| compound | symmetry | method | remark | ΔE$_{mix}$ vs. Pmm2 MgCdHg$_{2}$Te$_{4}$ and Pmm2 MgCdZn$_{2}$Te$_{4}$ [meV atom⁻¹] |
|---|---|---|---|---|
| MgCdZnHgTe4 | Aem2 | r2SCANh | doubtful: it includes the strain energy of another functional's geometry | -2.226 |